First-principles data

With DFT-r2SCAN, we obtain for Bi on Ge's site next to P on Ge's site in diamond-cubic Ge [Fd-3m] (in its lowest form at each charge) a minimum principal component of the elastic dipole tensor for q = 0 (positive = expansive) of 3.5 eV, an intermediate principal elastic dipole component, charge 0 (sign convention: positive = expansive) of 3.5 eV and a P_1 in the 0 charge state (elastic dipole principal values ordered P_1 ≥ P_2 ≥ P_3, positive for dilatation of the crystal) of 10.4 eV.

With DFT-r2SCAN, we obtain for germanium(II) telluride (GeTe) [R3m] (polar rhombohedral structure, in compression along [0001], other stresses relaxed) (remark: past the first instability in r2SCAN) a min. phonon freq. (8% compressive strain, small-supercell q-points, excl. Γ acoustic modes, imaginary if < 0) of 0.31 THz, a min. phonon freq. (12% compressive strain, small-supercell q-points, excl. Γ acoustic modes, imaginary if < 0) of -2.58 THz, a min. phonon freq. (20% compressive strain, small-supercell q-points, excl. Γ acoustic modes, imaginary if < 0) of -3.20 THz and a min. phonon freq. (30% compressive strain, small-supercell q-points, excl. Γ acoustic modes, imaginary if < 0) of -3.32 THz.

Calculations on one NO molecule in normal-density amorphous SiO2 generated by bond switching (at one cell's lowest site, centred 2.8 Å from the nearest atom of the undisturbed glass, closest contact N to O 2.82 Å) with r2SCAN on r2SCAN+rVV10 geometries (remark: not checked against measurements; the glass is a bond-switching model; the search can miss sites where the gas takes an electron or reacts) yield a ΔE_sol (free gas → dissolved state, negative if exothermic) of -0.12 eV.

With DFT-PBEsol, we obtain for the solute element Ga at the (111)-oriented free surface of copper (Cu) [Fm-3m] (unreconstructed, with the B step (close-packed, with a triangular microfacet), on the vicinal (332) surface with terraces 11.7 Å wide, one Ga per 7.6 Å of step, with Ga in place of a top-layer Cu atom in the terrace's middle) a z − z(unrelaxed terrace) of 0.18 Å and a shortest Ga-Cu interatomic distance of 2.52 Å.

Calculations on a Ga atom (bonded to 4 O; 3.41 Å from the defect) at an O vacancy holding two H (charge 0; as two H on metals; the missing O was bonded to 1 Ga and 3 Zn; nearest metals Ga at 1.8 Å, Zn at 2.1 Å, Zn at 2.2 Å, Zn at 3.1 Å and Zn at 3.2 Å) in gallium zinc oxide (amorphous, 1 Ga per 2 Zn) with DFT-r2SCAN (remark: not checked against measurements; a learned potential made the glass; includes a lasting rearrangement of the glass; with the core hole its sign may differ) yield an initial-state ΔBE(Ga 1s) vs. the Ga mean in the defect-free film of -0.04 eV and a Ga 1s binding energy shift in the initial-state approximation, relative to the same atom without the defect of 0.16 eV.

Calculations on an excess chlorine atom in a-Mo2C (in one cell, at the most stable site, with nearby atoms Mo 2.34, Mo 2.41, Mo 2.44, Mo 2.54, Mo 2.70, Mo 2.95, Mo 2.99 Å away, without zero-point energy) with PBEsol on rescaled r2SCAN geometries (remark: not checked against measurements; the glass itself settled at a site, which makes this unsure; a most stable site has a host atom moved to another place, and a lower one may have been missed; a learned potential made the glass) yield an energy of solution per solute atom at the most favorable site with respect to gas-phase Cl2 of 0.88 eV.

Calculations on the reaction Ru(CH3)Cp(CO)2* → Ru(CH2)Cp(CO)2* + H* on Ru(0001) precovered with 1.9 (Cp) per nm² (1.59 nm² cell) with rev-vdW-DF2 (remark: this method missed its lab check on clean surfaces' barriers; the clean surface's value is doubtful) yield a coverage-induced shift of the transition-state energy from its clean-surface value, both relative to the gas phase of 0.21 eV.

Calculations on the gas-phase oxidative addition Ir(C2H4)(acac) + SiH2Cl2 → IrH(SiHCl2)(C2H4)(acac) (acac: acetylacetonate) with PBE0-D3(BJ)//ωB97X-D3(BJ) (remark: the same calculation in ωB97M-V missed its lab check on transition metals' reaction enthalpies) yield a reaction enthalpy ΔH_r (298 K) of -272.0 kJ mol⁻¹.

With rev-vdW-DF2, we obtain for Sc in place of one Rh atom 3.3 Å below the Si-terminated MnP-type RhSi(011) surface (axes b < a < c) a height of Sc relative to the top atomic plane of the clean surface of -3.08 Å, a displacement Δr of Sc from its nominal lattice site of 0.33 Å, a shortest d(Sc–Si) of 2.61 Å, a shortest d(Sc–Rh) of 2.69 Å, a partial charge on Sc from Bader analysis of 1.40 e and a largest atomic displacement in the host lattice of 0.39 Å.

Calculations on the band of the bend of OH bonded to two Hf and Mo (mixed with the bend of OH bonded to two Hf; the higher in wavenumber of 2 such; one mode per cell) at the reacting site after the step O-H* + MoO2Cl2 → O-MoO2Cl* + HCl on hydroxylated monoclinic HfO2(001), with 7.6 bridging OH per nm² (1.1 nm² cell) with rev-vdW-DF2 (remark: such values missed their lab check in r2SCAN+rVV10; the product may have lower forms) yield a harmonic frequency of 778 cm-1.

With LAK on r2SCAN geometries, we obtain for an O atom (bonded to 3 Ga; 2.92 Å from the defect) at an O vacancy (charge 0; the missing O was bonded to 1 In and 2 Ga; nearest metals Ga at 1.3 Å, Ga at 1.8 Å, In at 2.4 Å, Ga at 3.3 Å and Ga at 3.6 Å) in amorphous In-Ga oxide (In:Ga = 1:5) (remark: such values missed their lab check; a learned potential made the glass) a ¹⁷O quadrupole coupling constant (C_Q) of 5.38 MHz.

Calculations on the reaction Rh(CH2CHCHCH2)(Cp)* + O* → Rh(cyclo[CCHCHCHCH])(CH2CHCHCH2)* + OH* on Rh(211) precovered with 7.9 O per nm² (1.78 nm² cell) with harmonic transition-state theory on r2SCAN+rVV10//rev-vdW-DF2 (remark: the same calculation in rev-vdW-DF2 missed its lab check on clean surfaces' barriers; the layer rearranges into a higher form than its reference, and a lower one may exist; the barrier may be too high, as the path starts above the reactants' lowest state; the surface itself rearranges; the slab's lower magnetic state isn't used; may be too fast, as any rise to the separated fragments isn't counted) yield a log10 of the forward rate constant in site⁻¹ s⁻¹ at 200 °C and unit coverages of -4.9, a log10 of the forward rate constant in site⁻¹ s⁻¹ at 300 °C and unit coverages of -1.7 and a log10 of the forward rate constant in site⁻¹ s⁻¹ at 400 °C and unit coverages of 0.5.

Calculations on the reaction Si-O + HCl → Si-Cl + H-O of one molecule with one Si-O bond in amorphous La2Si2O7 network (at one 1.66 Å bond picked as typical, with the attacked Si bonded to 4 O, and the leaving O to 2 Si at an angle of 118° to the bond) with PBE0-D3(BJ) on r2SCAN+rVV10 geometries (remark: a learned potential made the glass; the molecule splits at another bond first) yield a calculated cell bandgap at the Γ point after the reaction of 6.92 eV.

With r2SCAN ΔSCF, we obtain for a Ti atom (bonded to 1 N at 2.01 Å, 1 O at 2.01 Å, 1 C at 2.08 Å and 2 Al at 2.89 to 3.11 Å; bonded to the added N; in the electrode's outer plane) at interstitial N (0.3 Å outside the electrode's outer plane) in a stack of Ti3AlC(001)/a-HfO2/Ti3AlC(001) MIM structure (remark: atoms' shifts narrowly missed their lab check; one small model of the interface; the stack's own moments are left out) a Ti 2p3/2 XPS peak position in binding energy (E_F = 0, calibrated to one measured peak) of 454.83 eV and a Ti 2p core-electron binding energy (CEBE) minus its mean inside the electrode without the defect of 0.61 eV.

Calculations on gaseous SnCl2(OH) (name: dichloro(hydroxo)tin) with binary-encounter-Bethe (BEB) theory on G0W0 levels//ωB97X-D3(BJ) (remark: not checked against measurements) yield an incident electron energy at maximum ionization cross section of 70 eV.

Calculations on an O atom (bonded to 4 In at 2.14 to 2.31 Å) in amorphous In-Ga-Zn oxide (In:Ga:Zn = 10:1:1) (defect-free, quenched sample 5) with r2SCAN with semicore states (remark: such values missed their lab check; a learned potential made the glass) yield a ¹⁷O quadrupole coupling constant (C_Q) of 2.74 MHz.